DFT results

SevenNet-0 (machine-learned potential) gives NbPdGa in P63/mmc a bulk modulus of 181 GPa.
PBEsol gives monoclinic Rb2NaLiZn2O4 in No. 8 a bulk modulus of 43 GPa.
SevenNet-l3i5 (machine-learned potential) predicts that cubic scandium hafnium oxide (Sc2Hf2O7) in No. 227 has a bulk modulus of 168 GPa.
PBEsol gives rhombohedral La-Co-Al compound LaCo2Al in No. 166 (remark: doubtful: it relaxed to a cell whose proportions differ from the given one's by over 8%) a bulk modulus of 91 GPa.